First-principles data

Within DFT (PBEsol), a neutral germanium antisite on the magnesium site (Ge(Mg)) in cubic dimagnesium germanide (supercell of 24 atoms, under germanium-rich conditions) is found to have a ΔEf of 0.72 eV. Within DFT (PBE), a neutral aluminum antisite on the gallium site (Al(Ga)) (site 2 of 2) in monoclinic Al3 Ga2 In1 N6 in #8 (36-atom cell, μi = μi(pure element)) is found to have a ΔEf of -1.89 eV.